DFT results

We ran r2SCAN+rVV10 on CsCdAmTe3 (space group Cmcm) and found that its theoretical band gap is 0.00 eV.
When monoclinic C18H6Br2N2O2 (space group P21/c, No. 14) is calculated with r2SCAN+rVV10, the theoretical band gap is 1.24 eV.
When rhombohedral BiMg2ScO6 (space group R3, No. 146) is calculated with HSE06, the theoretical band gap is 3.56 eV.
We ran HSE06 on triclinic C6H6O3 (space group P-1, No. 2) and found that its theoretical band gap is 3.83 eV.
We ran HSE06 on triclinic C18H20N4O4 (space group P1, No. 1) and found that its theoretical band gap is 2.94 eV.
We ran HSE06 on monoclinic CuScTe2 (space group C2/m, No. 12) and found that its theoretical band gap is 0.73 eV.
We ran HSE06 on MgCoF4 (space group I-42m) and found that its theoretical band gap is 5.50 eV.
We ran r2SCAN on BaSr2Ca (space group P2/m) and found that its theoretical band gap is 0.00 eV.